First-principles data

- 3C-SiC [F-43m], Li on Si's site, neutral, 3 unpaired electrons, 1e20 defects/cm³: r²SCAN + T-matrix and Boltzmann transport (remark: this method missed its lab check; leaves out scattering by the defect's spin or reorientation; the change in the bonds probably reaches beyond the atoms calculated) mean phonon-defect scattering rate (2 THz) 0.45 ns⁻¹, mean phonon-defect scattering rate (3 THz) 2.5 ns⁻¹, mean phonon-defect scattering rate (4 THz) 9.1 ns⁻¹, mean phonon-defect scattering rate (6 THz) 98 ns⁻¹, mean phonon-defect scattering rate (8 THz) 170 ns⁻¹, mean phonon-defect scattering rate (12 THz) 91 ns⁻¹